According to DFT-HSE06, Pd3GaSb (space group P21/m, #11) has a calculated energy band gap of 0.00 eV.

According to r²SCAN+U, MnIrO4 (space group I41md, #109) has an absorption cross section per particle volume (C_abs/V) for a small sphere immersed in water, 400 to 700 nm of 14 μm²/μm³ and an absorption cross section per particle volume (C_abs/V) for a small sphere immersed in water, 700 to 1350 nm of 12 μm²/μm³.